Computed values

Task: estimate the band alignment in G0W0 (on r2SCAN's bands) result for a (11-26) slab of thallium gallium fluoride TlGaF<sub>6</sub> (R-3, #148).
Answer: G₀W₀ ionisation potential (IP) 12.08 eV and depth of the G0W0 conduction band minimum below the vacuum level at the most stable surface 5.56 eV

Q: What does band alignment in G0W0 (on r2SCAN's bands) give for a TlInBr<sub>4</sub>Cl<sub>2</sub>(001) slab (C2, #5)?
A: The G₀W₀ ionisation potential (IP) is 8.80 eV and the depth of the G0W0 conduction band minimum below the vacuum level at the most stable surface is 5.24 eV.

Task: estimate the band alignment in G0W0 (on r2SCAN's bands) result for the (11-20) surface of ferroelectric LiTaO3 (R3c).
Answer: G₀W₀ ionisation potential (IP) 9.34 eV and depth of the G0W0 conduction band minimum below the vacuum level at the most stable surface 3.43 eV

Q: What does band alignment in G0W0 (on r2SCAN's bands) give for an ordered CdTe<sub>0.75</sub>S<sub>0.25</sub>(010) slab (Pmm2, #25)?
A: The G₀W₀ ionisation potential (IP) is 6.27 eV and the depth of the G0W0 conduction band minimum below the vacuum level at the most stable surface is 4.72 eV.

Task: estimate the band alignment in G0W0 (on r2SCAN's bands) result for the (010) surface of LiGaO2 (Pna21).
Answer: G₀W₀ ionisation potential (IP) 8.85 eV and depth of the G0W0 conduction band minimum below the vacuum level at the most stable surface 2.63 eV

Task: estimate the band alignment in G0W0 (on r2SCAN's bands) result for a (102) slab of lithium thallium zinc sulfide LiTlZn<sub>2</sub>S<sub>4</sub> (I-4, #82).
Answer: G₀W₀ ionisation potential (IP) 7.33 eV and EA (G0W0) 4.79 eV

Q: What does band alignment in G0W0 (on r2SCAN's bands) give for a matlockite-type BiOCl(001) slab?
A: The G₀W₀ ionisation potential (IP) is 8.71 eV and the depth of the G0W0 conduction band minimum below the vacuum level at the most stable surface is 4.69 eV.

Task: estimate the band alignment in G0W0 (on r2SCAN's bands) result for the (001) surface of Y2O2(SeO3) (P21/m).
Answer: G₀W₀ ionisation potential (IP) 7.68 eV and depth of the G0W0 conduction band minimum below the vacuum level at the most stable surface 1.34 eV